crystal  space group  system  theory  remark  result  measured
NiCa₂₆O₂₇  Fm3̄m  -  r2SCAN  the magnetic order is undecided  magnetization M 0.04 Bohr magnetons per atom  -
In₂AsP  I4̄2d  -  HSE06+D3  -  magnetization M 0.00 Bohr magnetons per atom  -
AlBiO₃ (112̄0)  R3m  -  r2SCAN  -  surface energy σ 1.29 J m-2  -
CuRhZr₂  P2₁/m  -  r2SCAN+rVV10  -  crystallographic density D_x 8.17 g/cm³; energy relative to competing phases -10 meV per atom; E_coh 5.98 eV atom⁻¹; density of states at the Fermi energy 0.54 per eV per atom  -
CdSr₂As₂ (011)  Cmc2₁  -  r2SCAN  -  surface energy σ 0.72 J m-2  -
V2PtC  P63/mmc  -  r2SCAN  -  ΔE_f -0.64 eV atom⁻¹  -
OsLaGe₃ (102)  I4mm  -  PBEsol  -  surface energy σ 1.44 J m-2  -
Ir₂Sm₂Ge  Immm  -  r2SCAN  -  elastic shear modulus 34 GPa; tensile modulus 94 GPa  -
L12 Pt₃Fe  Pm3̄m  -  r2SCAN  -  crystallographic density D_x 18.17 g/cm³; energy relative to competing phases -32 meV per atom; E_coh 5.73 eV atom⁻¹; density of states at the Fermi energy 0.73 per eV per atom  density = 18.41 g/cm³ (isoferroplatinum, calculated from X-ray cell)
Mn₅Si₂ (100)  P4₁2₁2  -  r2SCAN  -  surface energy σ 1.70 J m-2  -
Li2TaO3  Immm  -  r2SCAN  -  volume 9.1 A^3/atom  -
ZrSr₆O₈  Fm3̄m  -  r2SCAN  -  surface V_O formation energy 5.64 eV  -
SnAlAgTe₄  I4̄  -  r2SCAN+rVV10  -  crystallographic density D_x 5.50 g/cm³; energy relative to competing phases 8 meV per atom; E_coh 3.22 eV atom⁻¹  -
Sn₃Te₄  R3̄m  -  r2SCAN+rVV10  -  elastic shear modulus 10 GPa; tensile modulus 27 GPa  -
Pt₇GeS₈O₃₂  P1̄  -  HSEsol  -  volume 14.8 A^3/atom  -
AgSb₂S₃Cl  P2₁/m  -  r2SCAN  -  theoretical band gap 0.69 eV  -
antifluorite Mg2Ge  Fm-3m  interstitial Na  r2SCAN  -  relaxation volume Ω_rel of an interstitial sodium atom 11.0 Å³; difference in total cell magnetic moment (with minus without one interstitial Na atom) 0.00 μB  -
Co₃Ca₂O₈  C2/m  -  r2SCAN  -  Wulff shape elongation 1.16; equilibrium crystal shape (ECS) flatness 1.11; proportion of the equilibrium particle surface occupied by the dominant facet type 32 %; mean specific surface energy of the Wulff polyhedron 1.024 J m-2; formation energy ΔE_f for a 5 nm crystallite -1.758 eV atom⁻¹; equilibrium crystal shape (ECS) sphericity Ψ 0.92  -
Mg4Mo2O9  C2/c  -  r2SCAN+rVV10  -  ΔE_f -2.59 eV atom⁻¹  -
TiK₂TeO₆  R3  -  r2SCAN+rVV10  -  theoretical band gap 2.98 eV  -
MoY₃O₆  R3̄  -  r2SCAN  -  site magnetic moment (max.) 1.74 μB; saturation magnetization 0.00 T; lowest energy among non-FM spin configurations, referenced to FM -4 meV per magnetic atom  -
Ca7ZnV8O16  C2/m  (10-1) surface  r2SCAN  -  VBM depth below vacuum 2.47 eV  -
HgZn3S4  Pmn21  -  r2SCAN+rVV10  -  crystallographic density D_x 5.26 g/cm³; energy relative to competing phases 18 meV per atom; E_coh 3.02 eV atom⁻¹  -
Nb4N5  I4/m  -  r2SCAN+rVV10  -  ΔE_f -1.30 eV atom⁻¹  -